Calculated properties

- hexagonal gallium(III) nitride, S–vacancy complex (S_N–V_N), charge +1, C1 symmetry, atom: the defect's S, with 4 Ga as neighbours: r2SCAN single-atom spring constant k_max along the stiffest direction with all other atoms clamped 16.8 eV/Å², on-site force constant along the intermediate principal axis (all other atoms fixed) 15.4 eV/Å², minimum principal value of the onsite force-constant tensor Φ_ii (all other atoms clamped) 13.5 eV/Å²
- saddle point for gas-phase formation of SiHBrClSiBr3 from SiBr4 and SiHCl by insertion, on the S = 0 spin surface: ωB97X-D3(BJ) Si···Br separation in the bond undergoing cleavage 2.28 Å, Mayer bond index of the breaking Si···Br bond 0.95, silicon–silicon separation in the developing bond 2.74 Å, Mayer bond order (MBO) of the Si–Si bond being formed 0.46, incipient Si–Br bond distance 2.63 Å, Mayer bond order between the bond-forming Si and Br atoms 0.48
- cubic carbon (space group Fd-3m, #227), substitutional Y atom (Y_C), total magnetic moment 0 μB for q = +1 and 1 μB for q = 0: HSE06 (remark: the spin is unsure; may be a broken-symmetry spin state; such values missed their lab check) emission FWHM at 0 K for electron capture in charge state +1 0.19 eV, FWHM at 0 K of the luminescence from hole capture by a centre of charge 0 0.20 eV
- interstitial H near the interfaces of the HfO2/SiO2 stack on Si(110), 1.2 Å into the Si from interface 1, the upper (110) face of Si against SiO2, bonded to 1 O at charge +1, bonded to 1 Si at charge -1: TASK (remark: one site in one model; its depth differs with its charge; the same calculation in HSE06 missed its lab check) (+1/-1) charge transition level above the Si VBM 0.73 eV
- gaseous AsMe2(NHtBu), name: (tert-butylamino)dimethylarsine: binary-encounter-Bethe (BEB) theory on G0W0 levels//ωB97X-D3(BJ) (remark: not checked against measurements) electron energy at the ionization cross section maximum 70 eV
- cubic calcium fluoride (space group Fm-3m, #225), La dopant on a Ca site (La_Ca), total magnetic moment 0 μB for q = +1 and 1 μB for q = 0: DD-r²SCAN (remark: such barriers missed their lab check, and real ones can be far lower) Marcus barrier for electron capture in charge state +1 0.00 eV
- beta-silicon nitride, C–Ti complex (C_Si–Ti_Si), overall spin moment 1 μB when the defect charge is -1, 0 μB when it is -2, metastable arrangement when it is -1: r2SCAN (remark: the spin is unsure; such values missed their lab check) reorganisation energy λ for q = -1, starting at the q = -2 equilibrium geometry 1.31 eV, mean number of phonons emitted (Huang–Rhys factor) on relaxing in charge state -1 from the charge -2 geometry 28, effective harmonic phonon energy of the q = -1 potential energy curve in the -1/-2 configuration coordinate diagram 42 meV, reorganisation energy λ for q = -2, starting at the q = -1 equilibrium geometry 1.33 eV, mean number of phonons emitted (Huang–Rhys factor) on relaxing in charge state -2 from the charge -1 geometry 19, effective harmonic phonon energy of the q = -2 potential energy curve in the -1/-2 configuration coordinate diagram 65 meV
- boron nitride, B knock-on, hexagonal BN structure, bonded to 3 N, 192-atom cell at 0 K, at r2SCAN+rVV10's lattice, kicked about 3° off [0001], 88° from pointing at a bonded neighbour, on a line that passes 0.2 Å from the N atom 3.2 Å ahead, one trajectory after a recoil of 39.1 eV: r²SCAN molecular dynamics number of B lattice sites left unoccupied 0.00, number of N lattice sites left unoccupied 1, final count of defect atoms (interstitials + shifted atoms + antisites) 2, number of replacement atoms (excluding antisites) 0.00, final PKA displacement 0.0 Å